Calculated properties

With r2SCAN+SOC, we obtain for a (110)-oriented surface of MgLa3Pt2AuIn2 in Amm2 (8.0 Å thick film) a calculated band gap of 0.0 eV.

With WC, we obtain for a neutral B vacancy in BSiPN4 in R3 (56-atom cell) (remark: doubtful: the moment doesn't fit the electron count, so bands are partly filled on this k-mesh) a total spin magnetic moment of the cell of 2.859 Bohr magnetons and a maximum site-projected spin moment of 0.233 Bohr magnetons.

Calculations on a (010)-oriented film of yttrium silicide Y3Si (about 14 Å thick, with scandium in place of the outermost yttrium) with GGA-PBEsol yield a mean nearest-neighbor separation of 2.851 angstrom, a thickness between the outermost atoms of 11.88 angstrom and a distance from a substituted site to the nearest host atom in the film of 2.695 angstrom.

Calculations on neutral V_S (site 3 of 4) in tantalum niobium tungsten sulfide TaNb2WS8 in Imm2 (periodic cell with 24 atoms) with LDA yield a N(E) within ~0.4 eV of E_F of 0.432 states/eV per atom.

Calculations on Zr2TiS4Se2 in Cm with r2SCAN-L yield a hole effective mass (harmonic mean over directions) of 0.445 m0.

Calculations on a (010)-oriented surface of intermetallic BaCu2Ga5 in Immm (14.2 Å thick film) with GGA-PBEsol yield a calculated band gap of 0.0 eV.

Calculations on a (11-20)-oriented surface of zirconium gallium tin carbide Zr4GaSnC2 in P-6m2 (8.3 Å thick film) with HSE (remark: doubtful: it includes the strain energy of another functional's geometry) yield a γ_surf of 2.1 J/m².

Calculations on intermetallic Ta2MoZnGa in Pmc21 with SG4 yield a formation energy per atom of -0.1 eV per atom.

Calculations on neutral V_O (site 2 of 6) in magnesium zinc oxide MgZnO2 in Pmm2 (relative to the pure elements, supercell of 32 atoms) with HSE (remark: doubtful: it includes the strain energy of another functional's geometry) yield a defect formation enthalpy ΔH_f of 4.5 eV.

With MACE-MPA-0 (machine-learned potential), we obtain for a (100)-oriented surface of intermetallic SrAuBi2 in P4/nmm (7.1 Å thick film) a γ_surf of 0.4 J/m².

Calculations on In_Al in intermetallic Sc3CoAl3Sn2 in P31m (substituted fraction x = 1/9) with HSE yield a N(E) within ~0.4 eV of E_F of 0.299 states/eV per atom.

With TM, we obtain for a (100)-oriented surface of intermetallic NiAg2Cu4 in I4mm (6.9 Å thick film) a calculated band gap of 0.0 eV.

With PET-OMat-S (machine-learned potential), we obtain for neutral Ga_Sb in nickel gallium antimonide Ni5Ga2Sb in I4/mmm (relative to the pure elements, supercell of 32 atoms) a defect formation enthalpy ΔH_f of -0.5 eV.

With LDA, we obtain for CaPdAgSi2 in I-4m2 a N(E) within ~0.2 eV of E_F of 0.449 states/eV per atom.

With BEEF-vdW, we obtain for CsRbScAgF6 in R3 (remark: doubtful: the cell and its end members may not have kept one structure) a mixing energy relative to Rb2ScAgF6 and Cs2ScAgF6 in the R-3 structure of 2.729 meV atom⁻¹.

Calculations on the (100) surface of BaRuP in P4/nmm (4.0 Å film) with GGA-PBEsol (remark: doubtful) yield a N(E) within ~0.2 eV of E_F of 1.137 states/eV per atom.

With GGA-PBEsol, we obtain for Sc3Ru3Ge2Si in P-62m a lowest optical phonon frequency at Γ (imaginary shown as negative) of 133.0 cm⁻¹.

Calculations on TaNbVW9 in Imm2 with GGA-PBEsol yield a formation energy per atom of -0.1 eV per atom.

Calculations on the (100) surface of SrMnRhGe2 in I-4m2 (4.1 Å film) with HSE yield a N(E) within ~0.2 eV of E_F of 0.533 states/eV per atom, a near-E_F spin polarization of 13.00 % and a maximum site-projected spin moment of 4.222 Bohr magnetons.

Calculations on the strontium gallium aluminum selenide SrGaAlSe4 in P4/nbm with HSE yield an a of 7.809 angstrom, a c of 6.234 angstrom, a density of 4.370 g cm⁻³, a mean nearest-neighbor separation of 2.526 angstrom and a minimum distance between any two atoms of 2.393 angstrom.

With GGA-PBEsol, we obtain for Zr2Al in Cmcm a N(E) within ~0.4 eV of E_F of 0.940 states/eV per atom, a G_H of 57.46 GPa, an aggregate Young's modulus Y (VRH) of 146.9 GPa, a Poisson's ratio (Voigt–Reuss–Hill average) of 0.278, a longitudinal acoustic velocity (polycrystalline average) of 5.671 km/s and an isotropic aggregate V_S of 3.145 km/s.

Calculations on S_P (site 3 of 3) in CuSi2P3 in Cc (substituted fraction x = 1/18) with r²SCAN yield an a of 6.368 angstrom, a lattice constant b of 11.11 angstrom, a c of 6.391 angstrom, an average distance from the impurity site to the 4 nearest atoms of 2.351 angstrom and a relative variation of the volume per atom of 0.005 %.

Calculations on Ga substituting for Cd (site 2 of 2) in Mg3Cd2HgS6 in Cm (1 in 6) with r²SCAN yield an a of 13.48 angstrom, a lattice constant b of 4.101 angstrom, a c of 11.52 angstrom, an average distance from the impurity site to the 4 nearest atoms of 2.323 angstrom and a relative variation of the volume per atom of -0.202 %.

Calculations on neutral V_O (site 2 of 5) in cadmium tin oxide CdSn7O8 in Pmm2 (relative to the pure elements, supercell of 32 atoms) with vdW-DF-C09 (remark: doubtful: it includes the strain energy of another functional's geometry) yield a defect formation enthalpy ΔH_f of 2.5 eV.

Calculations on TiTaNb2N4 in P4mm with HSE yield a N(E) within ~0.4 eV of E_F of 0.354 states/eV per atom.

With r²SCAN, we obtain for neutral V_Mg in intermetallic MgHf3Pd4 in P4/mmm (relative to the pure elements, supercell of 32 atoms) a defect formation enthalpy ΔH_f of 1.9 eV.

With HSE, we obtain for Ti_Al (site 1 of 2) in indium yttrium aluminum nitride InYAl2N4 in P3m1 (1 in every 8, with +3% equibiaxial strain parallel to (0001) in the ordered crystal's frame) (remark: doubtful) a total spin magnetic moment of the cell of 0.500 Bohr magnetons and a maximum site-projected spin moment of 0.392 Bohr magnetons.

With GGA-PBEsol, we obtain for intermetallic Ta2Ru2GaAl in Amm2 (remark: doubtful: it relaxed to a cell whose proportions differ from the given one's by over 8%) an atomic volume of 15 Å³/atom.

Calculations on the lanthanum copper oxide La2Cu2O5 in C2/m with SevenNet-0 (machine-learned potential) (remark: without LO-TO splitting) yield a highest-frequency Γ mode without LO–TO splitting of 531 cm⁻¹.

With MACE-MPA-0 (machine-learned potential), we obtain for the cadmium zinc sulfide CdZnS2 in Pmn21 an atomic volume of 23 Å³/atom.

Calculations on the calcium magnesium carbide Ca3MgC6 in Pm with r²SCAN (remark: doubtful: the cell and its end members may not have kept one structure) yield a mixing energy relative to Mg2C3 and Ca2C3 in the Pnnm structure of 16.79 meV atom⁻¹.

With AM05, we obtain for Li_Pd in intermetallic Pd2Cu3 in C2/m (substituted fraction x = 1/12) (remark: doubtful: it includes the strain energy of another functional's geometry) an energy of substitution of -0.2 eV.